Simulation summary

| Compound | Symmetry | System | lab value | Functional | Remark | Result |
|---|---|---|---|---|---|---|
| RuAl2 | I4/mmm | (100) surface, 7.9 Å film | - | TPSS | - | work function 4.26 eV |
| Sb2S3 | Pnma | sheet, 1 layer | bulk Sb2S3 (Pnma): smallest direct gap = 1.72 eV (single crystal, optical absorption) | HSE06@PBE | - | calculated smallest direct gap 1.910 eV |
| ordered W0.5Mo0.5Se2 | - | antimony at the selenium position (Sb_Se) (next to 2 Mo and 1 W) in a sheet, 1 of 24 replaced | - | WC | doubtful: it includes the strain energy of another functional's geometry | substitution energy 2.19 eV |
| layered alpha-LiAlO2 | - | (11-20) surface, d_slab = 5.7 Å | - | revPBE | - | electron affinity 2.23 eV |
| Al1 As6 In5 | Cm | (0 1 0) surface, d_slab = 19.1 Å | - | GGA-PBEsol | - | ionization energy 4.92 eV |
| rocksalt ScN | Fm-3m | (0 0 1) surface, d_slab = 9.0 Å | bulk ScN (Fm-3m): band gap = 0.9 eV | HSE | - | calculated band gap 1.08 eV |
| Ag1 Cl5 Na4 | Immm | iodine at the chlorine position (I_Cl) (site 2 of 3), 1 of 15 replaced | - | GGA-PBE | - | substitution energy 0.87 eV |
| MnP-type PdGe | - | (0 0 1) surface, d_slab = 9.3 Å | - | GGA-PBEsol | doubtful | density of states within about 0.2 eV of the Fermi level 0.469 states/eV per atom |
| NbSi2 | - | (0001) film, about 9 Å thick, with Ta for the outermost Nb | - | GGA-PBE | - | density of states within about 0.2 eV of the Fermi level 0.771 states/eV per atom |
| R8 Ge | - | (11-20) surface, 12.5 Å film with H-terminated surfaces | - | GGA-PBE | - | surface energy relative to the bulk and H2 molecules 0.478 J/m² |
| Al2 Cu1 Ni1 | P4/mmm | (1 1 0) surface, d_slab = 6.1 Å | - | GGA-PBEsol | - | mean distance to the nearest neighbour 2.468 Å; distance between the film's outermost nuclei 4.237 Å; shortest distance between two atoms 2.386 Å |
| ordered In0.5Ga0.5Sb | P3m1 | (11-20) surface, d_slab = 4.5 Å | - | HSE | - | electron affinity 3.52 eV |